TiTa3 in Fm-3m, #225 was studied in PET-OMATPES, in a cluster expansion on structures that the potential relaxed and DFT didn't, where its antisite fraction at 1000 K from an MLIP-based cluster expansion equals 75 % and its E_ord (MLIP-CE) equals -16 meV/atom.